Q: What does PBE0-D3(BJ)//ωB97X-D3(BJ) give for the gas-phase dissociative electron attachment e⁻ + ZnMe(OtBu) → Zn(OtBu)⁻ + CH3 (remark: not checked against measurements)?
A: The thermochemical threshold at 0 K is 1.51 eV.

Q: What does r2SCAN+rVV10 give for one Ti atom on a free-standing trigonal-prismatic (1H) WS₂ monolayer missing one S atom from its upper face (at the highest point of the minimum-energy path through the sheet)?
A: The distortion energy of the sheet is 6.18 eV.

Task: estimate the HSE06-D3(BJ)//r2SCAN+rVV10 result for the reaction O-H* + SiHCl3 → O-SiCl3* + H2 on amorphous SiO2 with 4.1 OH per nm² (1.45 nm² cell) (remark: not checked against measurements; one patch of a glass that a learned potential made; the slab has a lower form).
Answer: E(adsorbed products) − E(separated reactants) -1.14 eV, reaction energy from the separated reactants to the separated products -1.07 eV and product desorption energy 0.07 eV

Q: What does r2SCAN+rVV10 give for a freestanding (011)-oriented HfO₂ thin film 12 cation layers thick, cut from the ferroelectric orthorhombic Pca2_1 phase (polarized along c, with F⁻ adsorbates on the positive surface and fluorine substituted for oxygen on the negative, each at a coverage of 1 per 37 Å²) (remark: not checked against measurements)?
A: The percentage change from bulk in the separation of cation layers 7 and 8 (labelled from the positively polarised face) is -0.4 %, the percentage change from bulk in the separation of cation layers 8 and 9 (labelled from the positively polarised face) is 0.8 %, the percentage change from bulk in the separation of cation layers 9 and 10 (labelled from the positively polarised face) is -1.2 %, the percentage change from bulk in the separation of cation layers 10 and 11 (labelled from the positively polarised face) is 4.4 % and the percentage change from bulk in the separation of cation layers 11 and 12 (labelled from the positively polarised face) is -9.6 %.

Task: estimate the DFT-r2SCAN result for an O atom (bonded to 3 In; 2.71 Å from the defect) at an O vacancy holding two H (charge 0; as two H on metals; the missing O was bonded to 4 In; nearest metals In at 1.8 Å, In at 2.4 Å, In at 2.5 Å, In at 3.1 Å and In at 3.7 Å) in amorphous In2O3 (remark: not checked against measurements; a learned potential made the glass; with the core hole its sign may differ).
Answer: initial-state chemical shift of the O 1s binding energy from its mean in the defect-free film 0.24 eV and O 1s BE shift (initial state only, same atom, defective minus pristine) 0.55 eV

Task: estimate the r2SCAN+rVV10 result for the reaction Si-C + HF → Si-F + H-C of one molecule with one Si-C bond in a-SiCN:H with 21 at.% H (modeled as Si₄₆N₃₂C₂₆H₂₈) (at a typical Si–C linkage of 1.91 Å, target Si bonded to 2 N and 2 C, leaving C to 1 H and 3 Si, with Si–C–X angles of 97°, 112° and 127°) (remark: not checked against measurements; the glass is a bond-switching model; this glass's gap and easiest reactions may be those of defects).
Answer: initial-state energy (molecule next to the bond) referenced to the free gas and the bare glass -0.60 eV

Task: estimate the CCSD(T)//ωB97X-D3(BJ) result for the gas-phase dissociative electron attachment e⁻ + HfCl2(NMe2) → HfCl(NMe2)⁻ + Cl (remark: not checked against measurements).
Answer: thermochemical threshold at 0 K 4.53 eV

Task: estimate the DFT-r2SCAN result for an In atom (bonded to 5 O at 2.08 to 2.28 Å) in a-InGaZnO (In:Ga:Zn = 2:1:2) (non-defective cell, melt-quench realization 2) (remark: such values missed their lab check, which had only other elements; a learned potential made the glass).
Answer: ¹¹⁵In nuclear quadrupole coupling constant (C_Q) -233 MHz and electric-field-gradient (EFG) asymmetry η 0.85

Task: estimate the r2SCAN+rVV10 result for polar orthorhombic (space group No. 29) Hf₀.₅Zr₀.₅O₂ co-substituted with Y (6.25% of cation sites) and Ga (6.25% of cation sites) plus compensating O-site vacancies (3.12% of O sites) (relaxed lattice parameters and positions (zero stress), one Hf₁₄Zr₁₄Y₂Ga₂O₆₂ SQS, no configurational averaging).
Answer: average low-frequency dielectric constant at constant strain 23.8, static relative permittivity εr along the long axis a at constant strain 19.6, ε22^S (static) 23.0 and static dielectric constant along the polar c axis at fixed strain 28.9

Task: estimate the ωB97X-D3(BJ) result for gaseous GeHMeCl2⁺ (doublet, cation of: dichloro(methyl)germane).
Answer: net Hirshfeld charge on the Ge atom 0.55 e, Hirshfeld partial charge on the terminal hydrogen bound to the central germanium 0.03 e, q_Hirshfeld(CH₃) 0.12 e, Hirshfeld charge q(Cl) per atom 0.15 e, Hirshfeld atomic spin population of germanium 0.01 and Hirshfeld spin density on the terminal H of the central Ge atom 0.00

Task: estimate the detailed balance with unit sticking on RPBE//rev-vdW-DF2 result for MoO₂Br* on Mo(110) (remark: the same calculation in rev-vdW-DF2 missed its lab check on binding energies; some starts fell apart, so it may be short-lived).
Answer: log10 of the desorption rate constant in s⁻¹ at 200 °C -21.6, log10 of the desorption rate constant in s⁻¹ at 300 °C -14.6 and log10 of the desorption rate constant in s⁻¹ at 400 °C -9.7

Q: What does LAK on r2SCAN geometries give for an O atom (neighbours Zn at 2.00 Å (which has 4 O), In at 2.12 Å (4 O), In at 2.16 Å (5 O), In at 2.32 Å (5 O); 3.01 Å from the defect) at an O vacancy (charge +1; the missing O was bonded to 3 In and 1 Zn; nearest metals In at 2.2 Å, In at 2.3 Å, Zn at 2.6 Å, In at 2.6 Å and Ga at 3.3 Å) in a-InGaZnO (In:Ga:Zn = 4:1:1) (remark: a learned potential made the glass; it may ionize in a larger cell; this form is never the stable one in HSE06)?
A: The integrated s spin density within the atom's PAW sphere is 0.012 electrons and the np↑ − np↓ within the atomic PAW sphere is 0.052 electrons.